DFT results

We ran LAK on r²SCAN geometries on an O atom (bonded to 1 In, 2 Ga and 1 Zn; to 1 In, 1 Ga and 1 Zn without the defect; 2.29 Å from the defect) at interstitial H (charge -1; as a hydroxyl; nearest metals Ga at 2.4 Å, Zn at 2.5 Å, Ga at 2.7 Å, In at 2.9 Å and Zn at 3.0 Å) in low-density a-InGaZnO4 model with ρ = 5.53 g·cm⁻³ (remark: such values missed their lab check; a learned potential made the glass; metals trap two of the electrons, and in HSE06 such forms are almost never as stable as charge +1; includes a lasting rearrangement of the glass) and found that its quadrupole coupling C_Q of ¹⁷O is -4.05 MHz. When an O vacancy (charge 0; 5.6 Å into the amorphous SiO2 from the interface; nearest its centre are Si at 1.2 Å, Si at 1.3 Å and O at 2.3 Å) in a stack of SiO2/Si(111) stack is calculated with PBEsol on HSE06 geometries (remark: atoms' shifts narrowly missed their lab check; one small model of the interface), the initial-state Si 2p binding-energy shift caused by the defect (one atom 1.2 Å from the defect's centre) is -0.19 eV, the initial-state Si 2p binding-energy shift caused by the defect (one atom 1.3 Å from the defect's centre) is -0.21 eV, the initial-state O 1s binding-energy shift caused by the defect (mean over 2 atoms 2.3 Å from the defect's centre, the lower in value of 2 sorts there) is -0.08 eV, the initial-state O 1s binding-energy shift caused by the defect (one atom 2.3 Å from the defect's centre, the higher in value of 2 sorts there) is -0.02 eV, the initial-state O 1s binding-energy shift caused by the defect (one atom 2.4 Å from the defect's centre, the lower in value of 2 sorts there) is -0.07 eV and the initial-state O 1s binding-energy shift caused by the defect (one atom 2.4 Å from the defect's centre, the higher in value of 2 sorts there) is 0.00 eV. When the reaction Ru(dmbd)(CO)2* + H2 → Ru(dmbd)(CO)2(H2) (which leaves the surface) on β-Si3N4(0001) with 6.0 OH and 6.0 NH per nm², carrying the product of Ru(dmbd)(CO)3 → Ru(dmbd)(CO)2* + CO (1.50 nm² supercell, gas pressure 10 Pa) is calculated with transition-state theory on optB88-vdW//r²SCAN+rVV10 (remark: not checked against measurements; the saddle may be that of another motion; the slab has a lower form), the Arrhenius activation energy of the reaction from the adsorbed state (250 °C) is 0.48 eV, the log10 of the rate constant of the reaction from the adsorbed state in s⁻¹ (250 °C) is 7.8, the log10 of the reverse rate constant in s⁻¹ (250 °C) is 9.3 and the log10 of the reaction probability per collision (250 °C) is -4.8. When I in place of one Ru atom 4.2 Å below the Ru(0001) surface is calculated with rev-vdW-DF2 (remark: this method missed its lab check on pure metals), the substitution energy (I taken from gaseous HI minus ½ H2, Ru returned to solid Ru) is 3.57 eV.